Computed values

compound  symmetry  case  theory  E_vac − EF [eV]
orthorhombic Mo5Nb6Ru  Immm, No. 71  (001)-oriented surface, t_film = 6.8 Å  DFT-r2SCAN  4.7